DFT results

Calculations on Heusler MnAu₂Al with DFT (PBE) yield a total magnetic moment per atom of 0.97 Bohr magnetons per atom. In the lab, MnAu2Al (Fm-3m) shows a saturation moment per atom of 1.05 μB (L21, spontaneous magnetisation at 4.2 or 5 K).

Calculations on a (100)-oriented tetragonal Fe₂As surface in P4/nmm, #129 (3.7 Å slab) with DFT-LDA yield a total magnetic moment per atom of 1.57 Bohr magnetons per atom.

Calculations on the (001) face of Mn-Fe-Ni compound MnFe₂Ni₃ in P2/m, #10 (12.2 Å slab) with DFT (PBEsol) yield a total magnetic moment per atom of 1.62 Bohr magnetons per atom.

Calculations on the (100) surface of Mn2Sb in P4/nmm (3.9 Å film) with DFT (PBEsol) (remark: not the ground state) yield a total magnetic moment per atom of 2.23 Bohr magnetons per atom.

Calculations on the Mn-Co-Ni compound MnCoNi₂ in Pmmm, #47 with PW91 yield a total magnetic moment per atom of 1.56 Bohr magnetons per atom.

Calculations on the (110) surface of TiFeSb in F-43m (10.4 Å film) with BLYP yield a total magnetic moment per atom of 0.25 Bohr magnetons per atom.

Calculations on the (110) surface of CoNiAl2 in P4/mmm (8.2 Å film) with DFT (PBE) yield a total magnetic moment per atom of 0.05 Bohr magnetons per atom.

Calculations on the (111) surface of Ni in Fm-3m (4.1 Å film) with WC yield a total magnetic moment per atom of 0.70 Bohr magnetons per atom.

With PW91, we obtain for a sheet of Ta3CrTe4Se4 (remark: not the ground state) a total magnetic moment per atom of 0.19 Bohr magnetons per atom.

With AM05+U, we obtain for ScLaBiFeO₆ in R3, #146 (remark: not the ground state) a total magnetic moment per atom of 0.50 Bohr magnetons per atom.

With DFT (PBEsol), we obtain for the (0001) face of Mn-Sn compound Mn₃Sn in P6₃/mmc, #194 (6.4 Å slab) a total magnetic moment per atom of 1.48 Bohr magnetons per atom.

With rev-vdW-DF2, we obtain for the chromium niobium selenide CrNbSe₄ in Pmn2₁, #31 a total magnetic moment per atom of 0.40 Bohr magnetons per atom.